Simulation summary

Formula; Symmetry; System; Functional; Remark; Result
VAu4; C2/m; +3.6% shear strain between [010] and [100]; r2SCAN meta-GGA; -; "mean distance to the nearest neighbour 2.797 Å; shortest distance from Au to its first shell of neighbours 2.797 Å; longest distance from Au to its first shell of neighbours 3.021 Å"
SrInAlSe4; P4/nbm; on the lattice of SrGaAlSe4; HSE06 hybrid DFT; -; "mean distance to the nearest neighbour 2.537 Å; mean distance from the In site to its 4 nearest neighbours 2.556 Å"
RbIBr; Cm; fixed CsIBr cell; DFT (PBEsol); -; "mean distance to the nearest neighbour 3.101 Å; mean distance from the Rb site to its 8 nearest neighbours 3.796 Å"
AgAlGeS4; I-4; ε = +2% along [001], all other strain components zero; DFT (PBEsol); -; "mean distance to the nearest neighbour 2.287 Å; shortest distance from S to its first shell of neighbours 2.246 Å; longest distance from S to its first shell of neighbours 2.502 Å"
Pt2CoAl3; P4/mmm; fixed Rh2CoAl3 cell; DFT (PBEsol); -; "mean distance to the nearest neighbour 2.511 Å; mean distance from the Pt site to its 14 nearest neighbours 2.735 Å"
HfZrW2C2N2; C2/m; fixed HfZrTi2C2N2 cell; r2SCAN meta-GGA; -; "mean distance to the nearest neighbour 2.130 Å; mean distance from the W site to its 6 nearest neighbours 2.191 Å"
CoPS3; C2/m; -; r²SCAN+rVV10; doubtful: two programs disagree under rev-vdW-DF2; mean distance to the nearest neighbour 2.116 Å
MnNi5; P-62m; -2.25% biaxial strain in (0001), no Poisson relaxation; DFT (PBEsol); -; "mean distance to the nearest neighbour 2.408 Å; shortest distance from Ni to its first shell of neighbours 2.398 Å; longest distance from Ni to its first shell of neighbours 2.462 Å"